Calculated properties

Crystal & Symmetry & Method & r2SCAN high-frequency relative permittivity \\
\hline
SrHf(BO$_3$)$_2$ & P-31c & r²SCAN & 3.12 \\
beta-Li$_3$PS$_4$ & - & r²SCAN & 3.80 \\
K$_3$BeH$_5$ & P6$_3$mc & r²SCAN & 2.65 \\
Ca$_2$(CN$_2$)Te & P2/m & r²SCAN & 4.47 \\
NaBePO4 (sodium beryllium phosphate) & I-4 & r²SCAN & 2.36 \\
Hg$_2$As$_3$Br & C2/c & r²SCAN & 11.72 \\
ordered K$_{0.5}$Na$_{0.5}$Te & P6$_3$/mmc & r²SCAN & 4.74 \\
Na2MgC4 & P42/nnm & r²SCAN & 2.56 \\